Calculated properties

[r2SCAN] (1 1 2) Nb2WCoB3 surface [#63]: surface energy = 3.53 J/m2
[r2SCAN] HfOs [#221]: bulk modulus = 236 GPa
[r2SCAN+U] CuMgO2 [#51]: magnetic moment = 0.00 μB/atom
[r2SCAN] (1 0 1) Mn4Rh2Cu2N surface [#139]: surface energy = 1.82 J/m2
[r2SCAN] Ba2V2Se5 [P-1]: formation energy = -1.57 eV/atom
[r2SCAN] CaLa2PtO6 [#14], no spin: formation energy = -2.78 eV/atom
[r2SCAN+U+rVV10] Ba8CaCdSc2Ru2Mo2O24 [#25]: magnetic moment = 0.00 μB/atom
[diffusion Monte Carlo on cohesion (with LDA's fixed nodes, against r2SCAN+rVV10)] Mg2Al2C2S [R-3m]: correction by diffusion Monte Carlo to the cohesive energy = -0.19 eV per atom